Computed values

RbB6 in Pm-3m was studied in DFT (r2SCAN), where its principal EFG component Vzz at the Rb site equals 0.00 ×10²¹ V/m², its principal EFG component Vzz at the B site equals -1.65 ×10²¹ V/m², its EFG asymmetry (B) equals 0.00, its B quadrupolar coupling constant CQ (absolute value) equals 1.62 MHz and its maximum boron nuclear quadrupole resonance (NQR) frequency equals 0.810 MHz.
Ca2HgO2Br2 in C2/m was studied in r²SCAN shifted to the HSE06 gap, where its direct optical absorption onset E_onset at 1 μm⁻¹ equals 4.69 eV, its calculated absorption threshold measured from the band-gap energy equals 0.47 eV, its direct optical absorption onset E_onset at 10 μm⁻¹ equals 5.12 eV, its α_dir(589 nm) equals 0.00 per μm and its η_max of an ideal 0.5 μm thick solar cell (direct transitions only) equals 0.0 %.
Y4Zn3In in No. 166 was studied in DFT (r2SCAN), where its shortest Y–Zn distance equals 3.03 Å and its shortest Y–In distance equals 3.17 Å.
Mg5Ag2Ga in No. 55 was studied in DFT (r2SCAN), where its electronic density of states at the Fermi level N(EF) equals 0.28 per eV per atom.
TcOF4 in P63/m was studied in r²SCAN+rVV10, where its average Bader charge of Tc equals 2.77 e, its average Bader charge of O equals -0.50 e and its average Bader charge of F equals -0.57 e.
Within hybrid DFT (HSE06), PuHfO3 in No. 62 is found to have a calculated direct gap Eg^dir of 1.30 eV.
Within r²SCAN+U, Na2Co(NO3)4 in No. 14 is found to have a calculated bandgap energy of 3.77 eV.
Within hybrid DFT (HSE06), ZnFeCrO4 spinel in No. 74 is found to have a maximum absolute local magnetic moment on Fe (atomic-sphere integration) of 4.04 μB, a maximum absolute local magnetic moment on Cr (atomic-sphere integration) of 2.48 μB and a maximum absolute local magnetic moment on O (atomic-sphere integration) of 0.20 μB.
Au7GeBi2 in No. 115 was studied in DFT (r2SCAN), where its ε2 at 3 eV excluding the intraband (Drude) term equals 13 and its ε2 at 5 eV excluding the intraband (Drude) term equals 5.7.
Within DFT (r2SCAN), Sr2GaPaO6 in No. 14 is found to have a Pa 5f electron count per atom (filled states) of 1.6, an occupied Pa 5f band centre relative to the VBM of -1.64 eV, an O 2p electron count per atom (filled states) of 4.9 and an occupied O 2p band centre relative to the VBM of -1.86 eV.
ZrFeZn4 in F-43m was studied in DFT (r2SCAN), where its volume-normalized absorption cross section of a small nanosphere in water (400–700 nm) equals 14 μm²/μm³ and its volume-normalized absorption cross section of a small nanosphere in water (700–1350 nm) equals 4.0 μm²/μm³.
Within DFT (r2SCAN), Ta2MnFeIr2Zn2 in P-4m2 is found to have an enthalpy of formation of -0.34 eV/atom.
Ag2BeSiS4 in No. 82 was studied in DFT (r2SCAN), where its Ag 4d electron count per atom (filled states) equals 9.9, its occupied Ag 4d band centre relative to the VBM equals -2.85 eV, its Si 3p electron count per atom (filled states) equals 2.2, its S 3p electron count per atom (filled states) equals 4.7 and its occupied S 3p band centre relative to the VBM equals -3.22 eV.
BaSrMgSn in No. 216 was studied in DFT (r2SCAN), where its position of the reflectivity dip equals 740 nm and its reflectivity at the bottom of the spectral dip equals 46 %.
BaAgAu2Zn2 in No. 164 was studied in DFT (r2SCAN), where its volume-normalized absorption cross section of a small nanosphere in water (400–700 nm) equals 25 μm²/μm³ and its volume-normalized absorption cross section of a small nanosphere in water (700–1350 nm) equals 3.9 μm²/μm³.
palladium selenite in No. 62 was studied in DFT (r2SCAN), where its energy separation ΔE to the next valence band equals 0.00 eV.
Within DFT (r2SCAN), K3Cd2ZnF9 in No. 164 is found to have a principal EFG component Vzz at the Cd site of -0.43 ×10²¹ V/m², an EFG asymmetry (Cd) of 0.00, a principal EFG component Vzz at the Zn site of 0.28 ×10²¹ V/m², an EFG asymmetry (Zn) of 0.00, a Zn quadrupolar coupling constant CQ (absolute value) of 0.823 MHz and a maximum zinc nuclear quadrupole resonance (NQR) frequency of 0.247 MHz.
NpO(SO4) in No. 15 was studied in hybrid DFT (HSE06), where its calculated direct gap Eg^dir equals 2.92 eV.
Within DFT (r2SCAN), Mg4Ag3Ga5 in No. 2 is found to have a calculated density of 5.73 g/cm^3.
ZrSe2I2 in No. 12 was studied in r²SCAN+rVV10, where its effective electron mass in the b direction equals 1.1 m_0, its electron effective mass at 4° from [101] equals 1.6 m_0 and its electron effective mass at 6° from [10−1] equals 2.9 m_0.
Li2PuAt6 in P-31m was studied in r²SCAN+rVV10, where its modulus of the Pu atomic spin moment with SO coupling equals 4.44 μB.
PdBrCl3 in No. 1 was studied in r²SCAN+rVV10 shifted to the HSE06 gap, where its calculated absorption threshold measured from the band-gap energy equals 0.08 eV, its direct optical absorption onset E_onset at 10 μm⁻¹ equals 1.72 eV, its α_dir(589 nm) equals 15 per μm and its η_max of an ideal 0.5 μm thick solar cell (direct transitions only) equals 27.2 %.
ordered TaSe1.5S0.5 in No. 187 was studied in r²SCAN+rVV10, where its principal EFG component Vzz at the S site equals -4.36 ×10²¹ V/m², its EFG asymmetry (S) equals 0.00, its S quadrupolar coupling constant CQ (absolute value) equals 7.31 MHz and its maximum sulfur nuclear quadrupole resonance (NQR) frequency equals 3.65 MHz.
Within DFT (r2SCAN), Ca2MgZn4Ge3 in P-4m2 is found to have a calculated bandgap energy of 0.00 eV.